Computed values

Ag<sub>5</sub>In<sub>3</sub> (space group Amm2, #38) was studied in HSE03, where its density of states within about 0.4 eV of the Fermi level equals 0.260 states/eV per atom and its energy of mixing from Ag and In in the P63/mmc structure equals -54.97 meV/atom.
Within DFT-r2SCAN, Ag<sub>3</sub>Al<sub>7</sub>GeY<sub>3</sub> (space group Cm, #8) (close dopant pair) is found to have a density of states within about 0.4 eV of the Fermi level of 0.367 states/eV per atom and an interaction energy of the pair (negative for attraction) of 0.052 eV.